Computed values

compound & space group & method & remark & E_mix (ref. Tl5Cl2Br3 and In5Cl2Br3, both C2/m) [meV atom⁻¹] \\
\hline
Tl3In2Cl2Br3 & Cm & optB88-vdW & doubtful: the cell and its end members may not have kept one structure & -0.437 \\